{"formula": "Nb2O5", "sg": "P2_1/m", "experiment": "Nb2O5 (amorphous): band gap 3.4 eV", "xc": "MS1", "calculated band-gap energy [eV]": 3.17}
{"formula": "BiSb3P4S4", "sg": "P1", "xc": "evGW@r²SCAN", "calculated band-gap energy [eV]": 1.76}
{"formula": "SrMg2Zn2", "sg": "I4/mmm", "xc": "DFT-r2SCAN", "calculated band-gap energy [eV]": 0.00}
{"formula": "2H-WS2", "sg": "P63/mmc", "experiment": "band gap 1.4 eV (indirect, bulk)", "xc": "DFT-r2SCAN", "calculated band-gap energy [eV]": 1.15}
{"formula": "Fe4Pt2Pd3", "sg": "C2/m", "case": "(100) slab, 12.0 Å slab", "xc": "DFT-HSE06", "calculated band-gap energy [eV]": 0.00}
{"formula": "InGa3N3As", "sg": "Cm", "xc": "HISS", "calculated band-gap energy [eV]": 0.00}
{"formula": "L21 MnRh2Al", "case": "(110) slab, 4.2 Å slab", "xc": "r²SCAN+rVV10", "calculated band-gap energy [eV]": 0.00}
{"formula": "Ti5Te", "sg": "Cmmm", "xc": "HSE03", "calculated band-gap energy [eV]": 0.00}